Calculated properties

* C4H16Ga2MnN4S4 (C2/c): r²SCAN+rVV10 me* 7.50 m_0
* AlAsBr6 (C2/m): r²SCAN+rVV10 me* 1.80 m_0